rigid-ion Morse (force field) predicts that cubic BaZrO3 (Pm-3m) (+4.5% biaxial strain in the (001) plane) has an E_strained − E_unstrained of 65.70 meV per atom and an average in-plane normal stress (+ tensile, − compressive) of 14.06 GPa.
DFT (LDA) gives PdAu4Cu3Sn4 (C2/m) (-2.4% uniaxial strain along [001]) (remark: doubtful) an E_strained − E_unstrained of 3.891 meV per atom.
DFT (LDA) predicts that Zn5S3SeTe (R3m) (-2.4% biaxial strain in the (0001) plane) has an E_strained − E_unstrained of 11.61 meV per atom and an average in-plane normal stress (+ tensile, − compressive) of -3.809 GPa.
MACE-MPA-0 (machine-learned potential) gives ordered InP0.75As0.25 (Cm) (+1.5% biaxial strain in the (001) plane) an E_strained − E_unstrained of 3.634 meV per atom and an average in-plane normal stress (+ tensile, − compressive) of 1.403 GPa.
PET-OMAD-S (machine-learned potential) predicts that Si4C (Cm) (+1% biaxial strain in the (0001) plane) has an E_strained − E_unstrained of 1.907 meV per atom and an average in-plane normal stress (+ tensile, − compressive) of 1.903 GPa.
MACE-MPA-0 (machine-learned potential) gives CrFeO3 (R-3) (-1.2% uniaxial strain along [0001]) an E_strained − E_unstrained of 0.649 meV per atom and a longitudinal stress in uniaxial tension (+) or compression (−) of -1.641 GPa.
CHGNet 0.3.0 (machine-learned potential) predicts that Cd3Hg2Zn2Te7 (R3m) (+2.25% biaxial strain in the (0001) plane) has an E_strained − E_unstrained of 1.652 meV per atom and an average in-plane normal stress (+ tensile, − compressive) of 0.397 GPa.
MACE-MPA-0 (machine-learned potential) predicts that InSc2AlN4 (P-4m2) (-0.75% uniaxial strain along [100]) has an E_strained − E_unstrained of 0.343 meV per atom and a longitudinal stress in uniaxial tension (+) or compression (−) of -1.085 GPa.
CHGNet 0.3.0+D3(BJ) (machine-learned potential) gives tungsten disulphide (WS2) (P63/mmc) (+2% biaxial strain in the (0001) plane, other dimensions held) an E_strained − E_unstrained of 10.41 meV per atom and an average in-plane normal stress (+ tensile, − compressive) of 4.329 GPa.
LAK gives hexagonal diamond Si (P63/mmc) (+1% biaxial strain in the (10-10) plane, other dimensions held) an E_strained − E_unstrained of 3.084 meV per atom and an average in-plane normal stress (+ tensile, − compressive) of 2.413 GPa.
rigid-ion Morse (force field) predicts that BST50 (BaSrTi2O6) (P4mm) (+1.6% uniaxial strain along [110], other dimensions held) (remark: doubtful) has an E_strained − E_unstrained of 3.002 meV per atom and a longitudinal stress in uniaxial tension (+) or compression (−) of 4.747 GPa.
DFT (LDA) predicts that 3R-indium monoselenide (+1% biaxial strain in the (0001) plane) has an E_strained − E_unstrained of 1.377 meV per atom and an average in-plane normal stress (+ tensile, − compressive) of 0.766 GPa.